DFT results

When ordered Sn0.25Si0.75C (Amm2, No. 38) is calculated with LDA, the directionally averaged hole effective mass (harmonic mean) is 0.463 m_e.

We ran GGA-PBEsol on Zr2CN (P4/mmm, No. 123) ((100) plane strained biaxially by -1.5%) and found that its volume per atom is 12 Å3/atom.

We ran PBE+U on FePdRbF5 (Imma, No. 74) and found that its maximum atom-resolved spin moment is 3.790 μB.

We ran EAM (force field) on cubic Laves phase PbAu2 ((110) plane strained biaxially by +3.6%) and found that its lowest zone-centre optic mode frequency (negative when imaginary) is 38.47 1/cm.